Calculated properties

With HSE06+D3(BJ), we obtain for the S_I defect in orthorhombic aurous iodide (Cmme) (1 of 16 replaced) a net spin moment of the cell of 1 μB and a largest spin moment on one atom of 0.486 μB.
Calculations on the Ge_N defect (site 4 of 6) in triclinic SrMoN3 (P1) (1 of 18 replaced) with mBEEF yield a net spin moment of the cell of 1 μB and a largest spin moment on one atom of 0.359 μB.
Calculations on a neutral C vacancy in LiScC2O6 (R-3) (30-atom cell) with DFT-r2SCAN yield a net spin moment of the cell of 2 μB and a largest spin moment on one atom of 0.677 μB.
Calculations on the Nb_Si defect (site 1 of 2) in monoclinic silicon(IV) oxide (C2/c) (1 of 18 replaced) with DFT (LDA) yield a net spin moment of the cell of 1 μB and a largest spin moment on one atom of 0.657 μB.